Calculated properties

We ran harmonic transition-state theory on optB88-vdW//rev-vdW-DF2 on the reaction (CH3)2NNH2* → CH3N(CH2)NH2* + H* on Rh(111) precovered with 1.9 acac per nm² (1.57 nm² cell, acac: acetylacetonate) (remark: the same calculation in rev-vdW-DF2 missed its lab check on clean surfaces' barriers; the barrier may be too high, as the path starts above the reactants' lowest state; may be too fast, as any rise to the separated fragments isn't counted) and found that its log10 of the forward rate constant in s⁻¹ (200 °C) is 5.4, its log10 of the forward rate constant in s⁻¹ (300 °C) is 6.8 and its log10 of the forward rate constant in s⁻¹ (400 °C) is 7.8.
We ran r2SCAN meta-GGA on an O atom (bonded to 2 Ga and 1 Zn; 3.15 Å from the defect) at interstitial H (charge -1; as H on metal; nearest metals Ga at 1.6 Å, Zn at 1.8 Å, Zn at 3.0 Å, Ga at 3.4 Å and Ga at 3.4 Å) in amorphous ternary oxide containing gallium and zinc in a mole ratio of 2 to 1 (remark: such values missed their lab check; a learned potential made the glass; usually not the lowest form at this charge) and found that its quadrupole coupling C_Q of ¹⁷O is 3.87 MHz and its field-gradient asymmetry η is 0.63.
We ran PBEsol with a finer k-mesh on r2SCAN+rVV10 geometries on a short-circuited Ru(0001)/wurtzite AlN(0001)/Ru(0001) capacitor (8 cation planes thick, hcp Ru strained to fit the film, abrupt single-domain model, with 1/3 N added for each outermost cation at its top interface, polarized toward the top interface) (remark: the same calculation in HSE06 missed its lab check) and found that its electron barrier (interface that the polarization points away from) is 2.60 eV, its electron barrier (interface that the polarization points toward) is 2.52 eV, its hole barrier (interface that the polarization points away from) is 1.62 eV and its hole barrier (interface that the polarization points toward) is 1.70 eV.
We ran PBE0-D3(BJ) on r2SCAN+rVV10 geometries on the reaction Si-C + HCl → Si-Cl + H-C of one molecule with one Si-C bond in H-free amorphous silicon oxycarbide with 9 at.% C (Si₄₂C₁₀O₆₄ model) (at one 1.89 Å bond picked as typical, with the attacked Si bonded to 2 O and 2 C, and the leaving C to 4 Si at angles of 84°, 103° and 112° to the bond) (remark: the same calculation in r2SCAN+rVV10 missed its lab check on reaction energies; the glass is a bond-switching model; other bonds change too) and found that its reaction energy (from the free gas and the empty glass, negative if favourable) is 1.84 eV.
When gaseous AsCl3 (name: arsenic trichloride) is calculated with binary-encounter-Bethe (BEB) theory on G0W0 levels//ωB97X-D3(BJ) (remark: not checked against measurements), the electron-impact ionization rate coefficient (Maxwellian electrons, kT = 2 eV) is 2.6e-16 m³/s, the electron-impact ionization rate coefficient (Maxwellian electrons, kT = 3 eV) is 2.6e-15 m³/s, the electron-impact ionization rate coefficient (Maxwellian electrons, kT = 5 eV) is 1.8e-14 m³/s and the electron-impact ionization rate coefficient (Maxwellian electrons, kT = 10 eV) is 9.9e-14 m³/s.
When an interstitial Ti atom in diamond-cubic Ge (Fd3̄m, #227) (at the measured lattice, charge +2, spin 1, about C3v symmetry, nucleus: Ge with 4 Ge at 2.45 to 2.57 Å and 1 Ti at 2.83 Å, 2.83 Å from the atom with the most spin, mean of 3 alike) is calculated with DD-PBE0 on HSE06 geometries, the net spin on the atom (in its Voronoi cell) is 0.043 electrons.
When an N atom (bonded to 2 C and Si, and to Zr of the surface; one of 2 alike) of intact adsorbed SiH(NMe2)3 on ZrO₂(1̄11) (monoclinic, clean surface) (coverage 0.75 per nm²) is calculated with r2SCAN ΔSCF on r2SCAN+rVV10 geometries (remark: not checked against measurements), the core-level N 1s binding-energy shift (relative to N bonded to 2 C and Si in gaseous SiH(NMe2)3) is -0.82 eV, the initial-state part of the N 1s shift (relative to N bonded to 2 C and Si in gaseous SiH(NMe2)3) is 0.77 eV and the final-state (screening) part of the N 1s shift (relative to N bonded to 2 C and Si in gaseous SiH(NMe2)3) is -1.59 eV.
When Ge on Y's site next to interstitial O in cubic Y2O3 (Ia-3) (charge +2, spin 1/2, on the Y site with 6 O at a mean 2.28 Å, about C1 symmetry, nucleus: Y with 6 O at 2.21 to 2.41 Å, 2.33 Å from the atom with the most spin) is calculated with HSE06 hybrid DFT (remark: the isotropic part lacks core polarization), the principal ⁸⁹Y hyperfine value (smallest in size) is 5.05 MHz, the principal ⁸⁹Y hyperfine value (middle in size) is 5.32 MHz and the principal ⁸⁹Y hyperfine value (largest in size) is 5.71 MHz.
When a surface Ta atom (bonded to 10 Ta, and to O of the adsorbate; 0.1 Å above the adsorbate-free surface's top heavy atom; one of 2 alike) beside intact adsorbed EtOH on pristine Ta(110) (coverage 0.81 per nm²) is calculated with RPBE ΔSCF on r2SCAN+rVV10 geometries (remark: at best metastable, as a reacted form is lower), the core-level Ta 4f7/2 binding energy (from the Fermi level, calibrated to one measured line) is 22.06 eV and the core-level Ta 4f7/2 binding-energy shift (relative to the substrate's own line) is 0.49 eV.
We ran r2SCAN+rVV10 on initially bare rutile GeO2(110), after replacing 0.9 O per nm² by S (1.07 nm² cell) (remark: sensitive to the slab's thickness) and found that its number of broken back bonds in the cell is 0.
When the band of the O-H stretch of hydrogen-bonded OH bonded to two Hf (the lower in wavenumber of 2 such; one mode per cell) at the reacting site after the step O-H* + Si2Cl6 → O-Si(SiCl3)Cl2* + HCl (SiCl3 = trichlorosilyl) on hydroxylated (1̄11) face of monoclinic-phase HfO₂ with singly coordinated OH at 2.3 nm⁻² and bridging OH at 2.3 nm⁻² (1.3 nm² cell) is calculated with r2SCAN+rVV10 (remark: such values missed their lab check in r2SCAN+rVV10; the product may have lower forms; rough for a hydrogen-bonded group), the anharmonic wavenumber (Morse estimate) is 2975 cm-1.
When the substitutional-interstitial Rh-H pair (Rh on the Cu site) in Cu (Fm3̄m, #225) (108-site supercell) is calculated with PBEsol on rescaled r2SCAN geometries (remark: not checked against measurements; only an order of magnitude, with no vibrational entropy), the log10 of the equilibrium pairing constant (the pairs' concentration over the product of the lone atoms', all per host atom, in dilute solution at 100 °C) is 3.6 and the log10 of the equilibrium pairing constant (the pairs' concentration over the product of the lone atoms', all per host atom, in dilute solution at 400 °C) is 2.4.
When the band of the C-H stretch of CH2 bonded to C and N (mixed with the symmetric C-H stretch of CH3 bonded to N; the lower in wavenumber of 2 such; 2 modes per cell) at the reacting site before the step N-Hf(NH2)(NEtMe)2* + NH3 → N-Hf(NH2)2(NEtMe)* + HNEtMe (earlier: Hf(NEtMe)4 binds at N-H and loses NEtMe as HNEtMe, then NH3 replaces the grafted group's NEtMe with NH2, releasing HNEtMe) on β-Si₃N₄(0001) (NH₂: 6.0 nm⁻², NH: 6.0 nm⁻²) (1.5 nm² cell) is calculated with DFT (PBEsol), the mean length of the stretching bonds is 1.117 Å.
We ran harmonic transition-state theory on optB88-vdW//rev-vdW-DF2 on the reaction SiH4* → SiH3* + H* on Mo(321) precovered with 1.8 acac per nm² (1.67 nm² cell, acac: acetylacetonate) (remark: the same calculation in rev-vdW-DF2 missed its lab check on clean surfaces' barriers; the layer has a lower arrangement that the search missed) and found that its log10 of the backward rate constant in s⁻¹ (300 °C, per site at unit coverages) is -2.1 and its log10 of the reaction probability per collision from the gas (300 °C, if the layer doesn't block it) is 0.0.
When Se replacing O in β-Ga₂O₃ (charge +1, spin 1/2, on the O site with 3 Ga at a mean 1.91 Å, about C1 symmetry, nucleus: O with 4 Ga at 1.88 to 2.14 Å, 2.98 Å from the atom with the most spin) is calculated with r2SCAN on HSE06 geometries (remark: this charge is never the stable one), the quadrupole coupling eQVzz/h of ¹⁷O is -1.92 MHz and the net spin on the atom (in its Voronoi cell) is 0.032 electrons.
When a single tungsten adatom at a close-packed step of Ir(100) is calculated with transition-state theory on RPBE with r2SCAN+rVV10's prefactor (remark: the same calculation in r2SCAN+rVV10 missed its lab check on barriers; the adatom is metastable, as it's lower once it enters or rearranges the surface), the rate per path of descending the step by a hop (25 °C) is 7.1e-21 s⁻¹, the rate per path of descending the step by a hop (100 °C) is 2.5e-14 s⁻¹, the rate per path of descending the step by a hop (250 °C) is 7.2e-07 s⁻¹ and the rate per path of descending the step by a hop (400 °C) is 0.0099 s⁻¹.
When Na_Zr in a-ZrB₂ (mean over sites) is calculated with RPBE on r2SCAN geometries (remark: not checked against measurements; a learned potential made the glass; sites were chosen for an easy hop of the host's atom), the binding energy to a neighbouring Zr vacancy (positive if they attract) is 0.19 eV, the barrier to hop into a neighbouring Zr vacancy is 0.42 eV and the activation energy of the vacancy hop relative to Zr's own (barrier difference less binding) is -1.25 eV.
When thermal ALD of IrSi on Si-terminated IrSi(011) (axes b < a < c) from Ir(EtCp)(cod), then Si2H6 (doses: 10 Pa for 2 s then 100 Pa for 10 s, with 5 s purges, cod: 1,5-cyclooctadiene) is calculated with a mean-field microkinetic model on rev-vdW-DF2 (worse than guessing on published processes) (remark: this model missed its lab check; growth from the precursor alone may be false; the model has no sink for the precursor's carbon, so any that stays limits growth; no growth of IrSi; that may be false, as this functional puts deposition too far uphill), the net Ir growth per cycle (100 °C) is 0.00 atoms/nm² and the net Si growth per cycle (100 °C) is 0.00 atoms/nm².
When a surface Al atom (bonded to 4 N; 0.1 Å above the adsorbate-free surface's top heavy atom) beside reacted F2 (split into 2 × F (on Al)) on pristine AlN(101̄0) (coverage 1.08 per nm²) is calculated with PBEsol ΔSCF on r2SCAN+rVV10 geometries (remark: its lab check passed, but had no case like this; other products may be lower), the core-level Al 2p3/2 binding-energy shift (relative to the substrate's own line) is 0.78 eV.
We ran LAK on r2SCAN geometries on an O atom (bonded to 1 In and 2 Ga at 1.84 to 2.11 Å) (the higher in coupling of 2 such) in amorphous ternary oxide containing indium and gallium in a mole ratio of 1 to 2 (defect-free, quenched sample 7) (remark: such values missed their lab check; a learned potential made the glass) and found that its quadrupole coupling C_Q of ¹⁷O is 3.74 MHz.
We ran DD-RSH-CAM on Gd replacing Al in rhombohedral perovskite LaAlO₃ (remark: this charge state isn't settled) and found that its distance from the Gd atom to its nearest neighbour, O (charge +2) is 2.06 Å and its displacement of the Gd atom from the lattice site (charge +2) is 0.13 Å.
We ran r2SCAN+rVV10 on the band of the twist of SiH2 bonded to two Ge (one mode per cell) at the reacting site before the step SiH2* → SiH* + H* (bridging neighbouring atoms of two dimers in one row (Ge and Ge)) on otherwise clean Si(001)-2×1 (2.4 nm² cell) (remark: not checked against measurements) and found that its infrared intensity (per cell, field normal to the surface) is 0.0 km/mol.
We ran PBEsol on HSE06 geometries on an interstitial F atom adjacent to Cl replacing C in 4H-SiC (P6₃mc, #186) (4H polytype, charge -1, spin 1/2, on the hexagonal site of C, about C1 symmetry, nucleus: Cl with 3 Si at 2.03 to 2.53 Å and 1 F at 2.20 Å, part of the defect, 2.53 Å from the atom with the most spin) and found that its net spin on the atom (in its Voronoi cell) is 0.023 electrons.
We ran ωB97M-V/SMD//B3LYP-D4 on the aqueous oxidation of the Si-H bond of SiH(GeH3)(OH)-H (a cluster model of SiGe) by HO2⁻ (3 further explicit waters, etchant at 1 mol/L, multistep oxidation) (remark: this method missed its lab check) and found that its Gibbs energy of the reactant complex relative to the separated reactants (25 °C) is -11.1 kJ/mol, its Gibbs energy of the first transition state relative to the separated reactants (Si-O forms, 25 °C) is 21.4 kJ/mol, its Gibbs energy of the intermediate relative to the separated reactants (adduct, 25 °C) is -8.8 kJ/mol and its Gibbs energy of the product complex relative to the separated reactants (25 °C) is -446.5 kJ/mol.